Computed values

- (0001) face of beta-Si3N4 carrying 6.0 NH2 sites and 6.0 NH sites per nm², band of the antisymmetric deformation of CH3 bonded to N (mixed with the antisymmetric deformation of CH3 bonded to C; 2 modes per cell) at the reacting site after the step N-Hf(NH2)(NEtMe)2* + NH3 → N-Hf(NH2)2(NEtMe)* + HNEtMe (earlier: Hf(NEtMe)4 binds at N-H and loses NEtMe as HNEtMe, then NH3 replaces the grafted group's NEtMe with NH2, releasing HNEtMe), 1.5 nm² cell: r²SCAN+rVV10 (remark: not checked against measurements; the product may have lower forms) per-cell infrared absorption intensity for light polarized normal to the surface 1.2 km/mol
- amorphous-phase In2O3, O atom (of a hydroxyl; neighbours In at 2.23 Å (which has 7 O), In at 2.24 Å (6 O), In at 2.52 Å (5 O); H at 0.967 Å; 0.97 Å from the defect) at interstitial H (charge -1; as a hydroxyl; nearest metals In at 2.5 Å, In at 2.7 Å, In at 2.9 Å, In at 2.9 Å and In at 3.1 Å): HSE06 on r²SCAN geometries (remark: such values missed their lab check; a learned potential made the glass; the structure isn't a minimum in HSE06; it may ionize in a larger cell; metals trap two of the electrons, and in HSE06 such forms are almost never as stable as charge +1) ¹⁷O C_Q -6.87 MHz, ηQ 0.42
- cyclo[CH2CH2CH2CH2CH2] adsorbed on Si/Ti-terminated Ti5Si3(0001): r²SCAN+rVV10//rev-vdW-DF2 (remark: the same calculation in rev-vdW-DF2 missed its lab check; run without spin, with rev-vdW-DF2's change with spin added; the program warned about an electronic state) binding energy to the surface (negative if bound) -0.73 eV, ΔEf [CH4(g)/H2(g) reference] 3.20 eV
- Re segregated at the Σ9 (114)[1-10] symmetric tilt grain boundary in bcc W, one solute atom per 0.85 nm²: RPBE (remark: only its sign in r2SCAN was checked against measurements) effect of solute on work of separation, per solute atom, Rice-Wang (positive = cohesion-enhancing, negative = embrittling), ground-state solute site on either fracture surface 0.29 eV